## tetragonal EuLi$_{2}$GeS$_{4}$ (space group I$\bar{4}$2m, #121)
r2SCAN and HSE06 results
high-frequency relative permittivity: 4.82
lattice contribution to the static dielectric constant: 4.57
index of refraction (n): 2.19
n$_{max}$ − n$_{min}$: 0.006
optical reflectivity at photon energies below E$_{g}$: 0.140
electronic polarizability: 22.0 Å³ per formula unit

## rhombohedral Mg$_{2}$P$_{2}$Se$_{6}$ (space group R$\bar{3}$, #148), absolute temperature 600 K
r2SCAN+rVV10 results
median group velocity of heat-carrying phonons along the direction of lowest thermal conductivity: 1.5 km s⁻¹
median phonon lifetime (heat-carrying modes, minimum-κ direction): 23 ps